compound & space group & method & result \\
\hline
RbIO3 & R3m & DFT (r2SCAN) & average phonon frequency of the Rb atoms 70 cm^-1; average phonon frequency of the I atoms 196 cm^-1; average phonon frequency of the O atoms 367 cm^-1 \\
Al₁₂CoFe & Amm2 & DFT (r2SCAN) & average phonon frequency of the Fe atoms 227 cm^-1; average phonon frequency of the Co atoms 201 cm^-1; average phonon frequency of the Al atoms 258 cm^-1 \\